First-principles data

hydroxylated (101) face of α-cristobalite (SiO2) bearing 4.9 Q³ silanols per nm², etch step (*CH2)(*O)2SiF + HF(g) + H2O(g) → (*CH2)(*O)SiF2 + *OH + H2O(g) (HF breaking the Si-O back bond, with H2O as the proton's relay; CH2 in place of one of the site's O neighbours), 1.63 nm² surface cell by rev-vdW-DF2//r2SCAN+rVV10 (remark: not checked against measurements) => co-adsorption energy of both molecules before reaction (negative if bound) -1.21 eV, reaction energy (from the separated reactants to the separated products) 0.27 eV, reaction energy (from the separated reactants to the separated products, at the best site found) -0.33 eV, reaction energy (from the separated reactants to the adsorbed products, before desorption) -0.23 eV
H/Si0.5Ge0.5(100)-(2×1) at a coverage of one H on each dimer atom, etch step (*Ge)(*GeH)(*Si)SiF + HF(g) + H2O(g) → (*Ge)(*GeH)SiF2 + *SiH + H2O(g) (HF breaking the Si-Si back bond, with H2O as the proton's relay), initial d(Si–F) = 1.61 Å, d(Si–Si) = 2.36 Å, d(Si–Ge) = 2.40 and 2.46 Å at the reacting Si, 2.36 Å bond cleaved, 1.22 nm² supercell by RPBE//r2SCAN+rVV10 (remark: not checked against measurements; one random arrangement of the alloy) => co-adsorption energy of both molecules before reaction (negative if bound) -0.33 eV, reaction energy (from the separated reactants to the separated products) -0.49 eV, reaction energy (from the separated reactants to the adsorbed products, before desorption) -0.38 eV, desorption energy of the gaseous product -0.11 eV